When ferroselite (FeSe2) is calculated with rev-vdW-DF2, the formation energy per atom is -0.41 eV atom⁻¹. In experiments on it, the formation enthalpy is -108.7 kJ/mol (298 K). When SmPd2Al3 (#191) is calculated with MS2, the formation energy per atom is -0.85 eV atom⁻¹.